We ran r²SCAN+U on a neutral Cr vacancy in orthorhombic CrVO4 (space group Cmcm) (Cr-rich) and found that its defect formation energy is 8.53 eV.
We ran r2SCAN on a neutral missing copper atom (v_Cu) in monoclinic Na2Cu2ThSe4 (sodium copper thorium selenide) (space group C2/m) (Cu-rich) and found that its defect formation energy is 0.38 eV.
We ran r²SCAN+rVV10 on a neutral Se vacancy in AgGaSnSe4 (space group I-4) (Se-rich) and found that its defect formation energy is 1.85 eV.
When a neutral missing silicon atom (v_Si) in tetragonal Sr3SiO5 (space group P4/ncc) (Si-rich) is calculated with r2SCAN, the defect formation energy is 12.85 eV.
When a neutral Se vacancy in AgScSe2 (space group P212121) (Se-rich) is calculated with r²SCAN+rVV10, the defect formation energy is 2.30 eV.
When a neutral missing ruthenium atom (v_Ru) in cubic Th4Ru7Sb6 (thorium ruthenium antimonide) (space group Im-3m) (Ru-rich) is calculated with r²SCAN+rVV10, the defect formation energy is 0.76 eV.
We ran r²SCAN+rVV10 on a neutral S vacancy in BiSbS3 (space group Pnma) (S-rich) and found that its defect formation energy is 1.78 eV.
When a neutral missing nickel atom (v_Ni) in hexagonal Ni2HfSb (nickel hafnium antimonide) (space group P6_3/mmc) (Ni-rich) is calculated with r2SCAN, the defect formation energy is 0.69 eV.